First-principles data

compound & case & theory & remark & most positive thermodynamically stable charge state [e] & lowest stable charge state q [e] \\
\hline
beta-gallium(III) oxide & bismuth on the gallium site (BiGa), 4i Wyckoff site, 6 O neighbours, mean distance 2.00 Å & DD-RSH-CAM & a further charge may be stable & 2 & 0.00 \\